Ge$_{2}$SbPTe$_{6}$ [Pm] by MACE-MPA-0 (machine-learned potential) (remark: doubtful: it includes the strain energy of another functional's geometry) → formation energy -0.02 eV atom⁻¹
Pb2CdTe3 [P-3m1], (11-20) surface, 11.1 Å film by r2SCAN+rVV10 → electron affinity (EA) 4.03 eV
Ca$_{3}$Li$_{4}$Si$_{2}$N$_{6}$ [C2/m], neutral silicon antisite on the lithium site, 30-atom supercell by DFT-r2SCAN → computed widest band gap in the vicinity of the Fermi level 1.711 eV, computed occupied-unoccupied gap 0.000 eV
AlAgSr$_{2}$ [P2$_{1}$/m] by PET-OMAD-S (machine-learned potential) → formation energy -0.19 eV atom⁻¹
Ti4AlGeC2 [P-6m2] by DFT-r2SCAN → unit-cell parameter a 3.072 Å, cell length c 13.32 Å
W3Mo4 [I4/mmm], neutral Mo vacancy (site 2 of 2), 35-atom cell, Mo-rich by DFT-PBEsol → formation energy E$_{f}$ 3.33 eV
AlNiRuMg [F-43m], neutral aluminum antisite on the nickel site, 32-atom supercell by DFT-HSE06 → average DOS within approximately ±0.4 eV of the Fermi level 0.213 states/eV per atom
rock-salt HfN [Fm-3m], Zr substituting for Hf, 1 in 27 by DFT-HSE06 → average DOS within approximately ±0.4 eV of the Fermi level 0.247 states/eV per atom
GaAu$_{2}$Mn (1 1 0) surface [Fm-3m], 4.5 Å thick film by DFT (LDA) (remark: doubtful: it includes the strain energy of another functional's geometry) → surface energy σ 1.19 J/m^2
ordered Pt$_{5}$In$_{0.5}$Ga$_{2.5}$ [P2/m] by DFT-r2SCAN → computed VBM–CBM gap 0.00 eV
GaAlO2 [R-3m], N substituting for O, 1 in 14 by DFT-HSE06 → substitution energy 4.91 eV
V$_{2}$BaO$_{6}$ (0 1 0) surface [P2$_{1}$/c], 10.6 Å thick film by optPBE-vdW (remark: doubtful: it includes the strain energy of another functional's geometry) → surface energy σ 0.68 J/m^2
SnAlCuSe$_{4}$ [Imma], cadmium at the copper position, substituted fraction x = 1/4 by DFT-r2SCAN → unit-cell parameter a 7.623 Å, cell parameter along the b axis 7.729 Å, cell length c 10.96 Å, average bond length at the dopant site (4 nearest neighbors) 2.599 Å, relative change in volume per atom 3.275 %
AlFeMgO$_{4}$ [Imma] by PBEsol+U → largest local spin magnetic moment μ$_{spin}$ 4.215 Bohr magnetons
ordered Hf$_{0.375}$Zr$_{0.375}$Ti$_{0.25}$N [Cm], neutral nitrogen self-interstitial, 48-atom supercell by r2SCAN+SOC → average DOS within approximately ±0.4 eV of the Fermi level 0.324 states/eV per atom
CdMg$_{2}$Se$_{3}$ [C2/m] by DFT-r2SCAN → formation energy -1.17 eV atom⁻¹
Cr$_{7}$V (1 0 0) surface [I4/mmm], 8.0 Å thick film by DFT-HSE06 → computed VBM–CBM gap 0.00 eV
TaZn3 [P63/mmc] by DFT-PBEsol → atomic volume 14.5 Å3/atom
RuNi2Cu [Cm], Ag substituting for Cu, 1 in 9 by GAM (remark: doubtful) → net magnetic moment of the simulation cell (spin only) 17.72 Bohr magnetons
TiZr$_{2}$S$_{4}$Se$_{2}$ [Cm], neutral sulfur vacancy (site 4 of 4), 36-atom supercell by HLE16 → net magnetic moment of the simulation cell (spin only) 2.002 Bohr magnetons, largest local spin magnetic moment μ$_{spin}$ 0.895 Bohr magnetons
Heusler Co$_{2}$MnGe, platinum at the manganese position, substituted fraction x = 1/8 by DFT-PBEsol → unit-cell parameter a 5.684 Å, average bond length at the dopant site (8 nearest neighbors) 2.489 Å, relative change in volume per atom 1.667 %
HfZr2NbN4 [P4/mmm], Na substituting for Zr, 1 in 8 by DFT-r2SCAN (remark: doubtful) → substitution energy 2.00 eV
Cu$_{6}$Pt [R-3] by DFT-r2SCAN → atomic volume 12.1 Å3/atom
hcp Ni [P6$_{3}$/mmc], substitutional palladium impurity, substituted fraction x = 1/36 by DFT-r2SCAN → substitution energy 0.27 eV